Calculated properties

Sr₃Ga₂O₆ (#146) by r²SCAN -> bulk modulus K 85 GPa
NaAuSn (#44) by r²SCAN -> bulk modulus K 50 GPa
Hf2MoTl (P4/mmm) by r²SCAN -> bulk modulus K 132 GPa
YRhCd2 (Cmcm) by r²SCAN -> bulk modulus K 88 GPa
Ho₆Cu₂Al (#71) by r²SCAN -> bulk modulus K 59 GPa
Y₃ScO₆ (#148) by r²SCAN+rVV10 -> bulk modulus K 159 GPa
Ti₂CrRh (#123), NM calculation by r²SCAN -> bulk modulus K 196 GPa
Cd2SiO4 (Pnma) by r²SCAN -> bulk modulus K 124 GPa [experimental value: Cd2SiO4 (thenardite structure, Fddd): bulk modulus = 119.5 GPa (high-pressure structure refinement)]
CaCu6In6 (Immm) by r²SCAN -> bulk modulus K 90 GPa
LaAu₃Zn₂ (#191) by r²SCAN -> bulk modulus K 108 GPa
Lu2CBi (P63/mmc) by r²SCAN -> bulk modulus K 92 GPa
Ba₈ZrNb₁₉O₃₆ (#123) by r²SCAN -> bulk modulus K 193 GPa
Co₈Cu (#139) by r²SCAN -> bulk modulus K 205 GPa
AgIn₃₂As₇P₂₄ (#35) by r²SCAN+rVV10 -> bulk modulus K 65 GPa
Sc₄Bi₂O (#139) by r²SCAN -> bulk modulus K 80 GPa
ordered Sn₀.₁₂₅Si₀.₈₇₅ (#215) by r²SCAN -> bulk modulus K 87 GPa